Calculated properties

Q: What does r2SCAN + T-matrix and Boltzmann transport give for Se_Ge in zinc-blende GeSi (ordered structure, +2 charge state, defect concentration 1×10²⁰ cm⁻³, electron-phonon scattering neglected) (remark: this method missed its lab check on dopants that give free carriers; the real, disordered material conducts heat much less well)?
A: The lattice thermal conductivity at 200 K is 136 W/(m K), the lattice thermal conductivity at 400 K is 74.2 W/(m K) and the lattice thermal conductivity at 600 K is 51.0 W/(m K).

Q: What does rev-vdW-DF2 give for MoH((CH3)3CN)2Cl adsorbed on Mo(110) (remark: a ligand is bound by another atom than usual)?
A: The longest C-N bond length within the adsorbate is 1.52 Å, the Mo-C bond length within the adsorbate is 2.63 Å, the longest Mo-H bond length within the adsorbate is 2.16 Å and the Mo-Cl bond length within the adsorbate is 2.65 Å.

Q: What does DFT (r2SCAN) give for HfO2:(Y,Nb) in the polar Pca2₁ phase, on 6.25% and 6.25% of cation sites respectively ((001) film, 0% biaxial strain, one Hf28Y2Nb2O64 SQS) (remark: not checked against measurements)?
A: The lattice constant a is 5.257 Å, the lattice constant b is 5.043 Å and the lattice constant c is 5.072 Å.

Task: estimate the scalar-relativistic CCSD(T) result for an isolated neutral Mo–Tl atom pair (state: lowest found, energy reference: free atoms) (remark: not checked against measurements).
Answer: interaction energy (1 Å apart) 284.4 eV

Q: What does rev-vdW-DF2 give for an ordered monolayer of the amine C8H19N (R-NH2 → RNH2*, R = octyl) on adsorbate-free monoclinic HfO2(-111) surface (remark: not checked against measurements; a small difference, which magnifies errors)?
A: The reaction energy per added molecule (on going from 2.29 to 4.58 per nm², negative if favourable) is -1.3 eV.

Q: What does HSE06+rVV10 on r2SCAN+rVV10 geometries give for Pd adatom on a free-standing 1T-SnS2 monolayer containing a single top-layer S vacancy (as adsorbed, incident from above, supercell with 47 atoms in the sheet)?
A: The highest filled level relative to the vacuum (on the atom's side) is -6.72 eV and the lowest empty level relative to the vacuum (on the atom's side) is -4.77 eV.

Q: What does B2GP-PLYP-D3(BJ)//ωB97X-D3(BJ) give for the gas-phase dissociative ionization e⁻ + OPh → Ph⁺ + O + 2 e⁻ (parent molecule: phenoxyl radical) (remark: not checked against measurements; spin-contaminated)?
A: The thermochemical threshold energy at 0 K is 13.37 eV.

Q: What does r2SCAN+rVV10 give for P42/nmc tetragonal HfO2 containing 6.25% aluminum and 6.25% tantalum on the metal sites (lattice-matched to the polar phase's (001) plane under 0% biaxial strain, own minimum-energy orientation, cation disorder from a single Hf28Al2Ta2O64 SQS) (remark: this method missed its lab check; the tetragonal cell is distorted, and is tetragonal only on average)?
A: The mean static permittivity (at fixed strain) is 24.5, the static permittivity normal to the film (at fixed strain, with its fourfold axis in the film's plane) is 30.6, the lowest principal static permittivity (at fixed strain) is 16.1, the middle principal static permittivity (at fixed strain) is 26.7 and the highest principal static permittivity (at fixed strain) is 30.7.

Task: estimate the harmonic transition-state theory on optB88-vdW//rev-vdW-DF2 result for the reaction Rh(acac)(CO)2* → Rh(acac)(CO)* + CO* on Rh(111) precovered with 23.5 B per nm² (1.57 nm² cell, acac: acetylacetonate) (remark: the same calculation in rev-vdW-DF2 missed its lab check on clean surfaces' barriers; the layer has a lower arrangement that the search missed; the surface itself rearranges; the search may have missed a lower arrangement of the layer; only an estimate, as no saddle converged; may be too fast, as any rise to the separated fragments isn't counted).
Answer: log10 of the reaction probability per collision from the gas (300 °C) 0.0

Task: estimate the DD-r2SCAN result for Pt_i in alpha-quartz silica in P3221 (total magnetic moment 0 μB for q = +2 and 1 μB for q = +1).
Answer: transition level above valence band (+2/+1) 3.38 eV and transition level below conduction band (+2/+1) 7.20 eV

Task: estimate the ωB97X-D3(BJ) result for gaseous ReS3 (name: rhenium trisulfide).
Answer: zero-point energy 0.136 eV

Q: What does transition-state theory on optB88-vdW//r2SCAN+rVV10 give for MoCl5 adsorbed on a full inhibitor layer of HCOOH (bound by HCOOH + OH* → CHO2* + H2O; 4.5 per nm²), less one molecule per cell, on OH-terminated amorphous Al2O3 (7.2 OH nm⁻²) (supercell area 1.11 nm², p_gas = 10 Pa) (remark: not checked against measurements; one patch of a glass that a learned potential made; the slab has a lower form; with estimated vibrations)?
A: The log10 of the equilibrium fractional coverage by the intact molecule, ignoring reactions (400 °C) is -1.7.

Task: estimate the ωB97X-D3(BJ) result for gaseous PF4 (name: phosphorus tetrafluoride).
Answer: zero-point energy 0.324 eV, lowest harmonic wavenumber 237 cm-1 and highest harmonic wavenumber 950 cm-1

Task: estimate the r2SCAN+rVV10 result for a (110) superlattice of rock-salt SrO and BaO (2 and 1 cation planes in turn, stress-free, space group Immm) (remark: not checked against measurements).
Answer: theoretical band gap 2.86 eV

Q: What does r2SCAN + Boltzmann transport with a constant mean free path give for ScAuGe in P63mc (r2SCAN lattice parameters and atomic positions) (remark: this method missed its lab check; its Fermi surface is small, so slight doping could change this greatly; the bands' parts of the mean Hall coefficient nearly cancel, so unequal scattering could change even its sign)?
A: The apparent carrier density from the size of the mean Hall coefficient at 295 K is 0.213 ×10²² cm⁻³ and the Hall mobility at 295 K per nm of mean free path is 1.96 cm²/(V s).

Q: What does HSE06 on r2SCAN+rVV10 geometries give for a freestanding (-101)-oriented monoclinic ZrO2 (P21/c) thin film with a thickness of 7 cation layers (no adsorbates) (remark: this method missed its lab check; the k-mesh can miss a band edge)?
A: The ionisation energy (from the bulk band edge, mean of both faces) is 7.34 eV.

Q: What does rev-vdW-DF2 give for CHCHCHC(CH)CHC adsorbed on Ru(0001)?
A: The net Bader charge on the adsorbate is -1.41 e, the work function change on adsorption (one adsorbate per 1.02 nm²) is -0.74 eV and the highest harmonic wavenumber of the adsorbate is 3058 cm-1.

Task: estimate the rev-vdW-DF2 result for CH3NHCHCH2 on Co/Si-terminated CoSi(100).
Answer: shortest bond from adsorbate C to surface Co 2.03 Å, shortest bond from adsorbate N to surface Si 1.99 Å, C-C bond length within the adsorbate 1.41 Å and C-N bond length within the adsorbate 1.48 Å

Q: What does transition-state theory on r2SCAN+rVV10 give for the reaction Si-CH3 + NH3 → Si-NH2 + CH4 of one molecule with one Si-CH3 bond in porous methylated silica glass (SiCOH) containing two CH3 groups per three Si (modeled by Si27C18O45H54) (one bond selected for low E_TS, r = 1.84 Å, θ(Si–C–X) = 109°/112°/112°, nearest neighbors of attacked Si: 3 O and 1 C, of leaving C: 3 H and 1 Si) (remark: not checked against measurements; the glass is a bond-switching model; no tunnelling or back reaction)?
A: The log10 of the prefactor in s⁻¹ (including the zero-point term, 25 °C) is 12.6, the log10 of the rate constant in s⁻¹ (once the molecule is beside the bond, 400 °C) is -5.3, the log10 of the rate per bond in s⁻¹ (in equilibrium with the gas at 1 bar, 400 °C) is -9.0, the log10 of the prefactor in s⁻¹ (including the zero-point term, 400 °C) is 11.4, the log10 of the rate constant in s⁻¹ (once the molecule is beside the bond, 900 °C) is 1.4 and the log10 of the rate per bond in s⁻¹ (in equilibrium with the gas at 1 bar, 900 °C) is -2.7.

Q: What does PBEsol on rescaled r2SCAN geometries give for cleavage fracture along a (111) sheet of Cu_i defects in Si (silicon) in Fd-3m (copper sheet concentration 1.95/nm², equivalent to 1 in every 4 primitive planar cells, neutral supercell, split at an interlayer distance of 2.36 Å) (remark: not checked against measurements; may be of another magnetic state)?
A: The change in the rigid work of separation per Cu atom (from the pure crystal's) is -0.78 eV, the peak traction (in rigid separation, estimated at r2SCAN's peak opening) is 19.8 GPa and the relative change in the peak traction (from the pure crystal's, estimated at r2SCAN's peak opening) is -7.2 %.

Task: estimate the PBEsol ΔSCF on r2SCAN+rVV10 geometries result for a Hf atom (bonded to 4 N) of intact adsorbed Hf(NMe2)4 on clean W(110) surface (at a coverage of 0.88/nm²) (remark: not checked against measurements; at best metastable, as a reacted form is lower; less sure for a transition metal in a compound).
Answer: core-level Hf 4f7/2 binding-energy shift (relative to Hf bonded to 4 N in gaseous Hf(NMe2)4, after adding the adsorbate-free surface's work function) -0.17 eV

Task: estimate the r2SCAN + Boltzmann transport with a constant relaxation time result for luberoite (Pt5Se4) (r²SCAN geometry, b < a < c setting) (remark: this method missed its lab check on Hall coefficients for a constant mean free path).
Answer: ordinary weak-field Hall coefficient at 295 K (negative if electron-like) (averaged over directions) 1.25 ×10⁻¹⁰ m³/C

Q: What does transition-state theory on rev-vdW-DF2//r2SCAN+rVV10 give for dicarbonyl(cyclopentadienyl)(ethyl)ruthenium adsorbed on a full inhibitor layer of acetic acid (bound by AcOH + NH2* → C2H3O2* + NH3; 4.3 per nm²) on amorphous Si3N4 with 4.3 NH2 and 4.3 NH per nm² (1.16 nm² cell, gas at 10 Pa) (remark: not checked against measurements; one patch of a glass that a learned potential made; the slab has a lower form; with estimated vibrations)?
A: The log10 of the equilibrium fractional coverage by the intact molecule, ignoring reactions (250 °C) is -7.9.

Task: estimate the DFT (r2SCAN) result for the N_P–V_P complex in InP (indium phosphide) (charge +3, Cs symmetry, local vibrational mode: the highest of 3, mainly a stretch of In-N).
Answer: share of the mode's kinetic energy (on the defect's N) 0.94, share of the mode's kinetic energy (on an In 2.16 Å from the defect's N) 0.04 and angle of the motion from a ⟨111⟩ direction (for the defect's N) 23 degrees